AcVO4 in I41/amd
functional: r²SCAN+U
ΔHf: -3.2 eV atom⁻¹

Ba₂MnO₄ in #139
functional: r²SCAN+U
ΔHf: -2.6 eV atom⁻¹